Simulation summary

r2SCAN on HSE06 geometries run on bixbyite Y2O3, nitrogen on the oxygen site paired with an yttrium vacancy, charge -1, spin 1/2, on the Y site with 6 O at a mean 2.28 Å, about C1 symmetry, nucleus: Y with 6 O at 2.22 to 2.37 Å, 3.31 Å from the atom with the most spin (remark: this charge is never the stable one; the isotropic part lacks core polarization) finished: isotropic hyperfine constant a of yttrium-89 = -1.06 MHz, A_dip(⁸⁹Y) (A∥ = A_iso + 2A_dip) = -0.41 MHz